Computed values

Compound  Space group  System  Theory  Remark  Result
cubic IrRuTaMg  No. 216  -  PET-OMAD-S (machine-learned potential)  without LO-TO splitting  top optical phonon 330 cm⁻¹
trigonal Zn₇MgS₅Se₃  No. 156  -  PBEsol  -  static permittivity 9.2
tetragonal Cu₂RhMg  No. 119  -  PBEsol  -  resistivity times mean free path, ρλ (mean over directions) 10.12 10⁻¹⁶ Ω m²; resistivity times mean free path, ρλ (in the basal plane) 10.58 10⁻¹⁶ Ω m²; resistivity times mean free path, ρλ (along c) 9.314 10⁻¹⁶ Ω m²; Poisson's ratio (Hill average) 0.343; longitudinal speed of sound in a polycrystal 5.103 km/s; transverse speed of sound in a polycrystal 2.493 km/s
BiSb3S4Te2  Cm  +2% uniaxial strain along [010]  PBEsol+D3(BJ)  -  calculated band gap 0.51 eV